Simulation summary

Nb3Ru4Cu [I4/mmm], -3.6% biaxial strain in the (001) plane / DFT-PBEsol / volume per atom: 14.3 Å³/atom
LuOs2Al2B [P4/mmm, no. 123] / rev-vdW-DF2+U / volume per atom: 15.7 Å³/atom
In2Al5As4Sb3 [R3m, no. 160] / MACE-MPA-0 (machine-learned potential) / volume per atom: 27.5 Å³/atom
LaYCu2S4 [P-3m1, no. 164], -0.75% isotropic strain within the (11-20) plane / PET-OMat-S+D3(BJ) (machine-learned potential) / volume per atom: 26.6 Å³/atom
Zn3PdAg [C2/c, no. 15] / PET-OMat-S (machine-learned potential) / volume per atom: 15.3 Å³/atom
TaMn4Rh [F-43m, no. 216] / DFT-PBEsol / volume per atom: 12.0 Å³/atom
SrAg2Ga [R-3m, no. 166], -1.6% uniaxial strain parallel to [1-100] / DFT-HSE06 / volume per atom: 24.8 Å³/atom
Sc2TiN2 [R-3m, no. 166] / DFT-r2SCAN / volume per atom: 13.2 Å³/atom
Mg4ZnSe5 [R3m], at 1.5 GPa / HISS / volume per atom: 24.8 Å³/atom
BaCaO2 [P4/mmm, no. 123] / vdW-DF-cx / volume per atom: 17.7 Å³/atom
KNa2Au3SbP [R3m, no. 160], +0.8% isotropic strain within the (0001) plane / r2SCAN+rVV10 / volume per atom: 24.6 Å³/atom
LiRuF6 [P312, no. 149], +2% isotropic strain within the (11-20) plane / DFT-HSE06 / volume per atom: 12.7 Å³/atom